{"compound": "monoclinic HfO2", "space_group": "P21/c, monoclinic", "system": "Hg_{Hf} defect, charge -1, spin 1/2, about C1 symmetry, nucleus: Hf with 7 O at 2.01 to 2.32 Å, 4.65 Å from the atom with the most spin", "method": "HSE", "remark": "the isotropic part lacks core polarization", "hafnium-177 hyperfine interaction tensor eigenvalue closest to zero [MHz]": 10.7, "intermediate-magnitude principal value of the ¹⁷⁷Hf hyperfine tensor [MHz]": 11.0, "hafnium-177 hyperfine interaction tensor eigenvalue farthest from zero [MHz]": 18.4}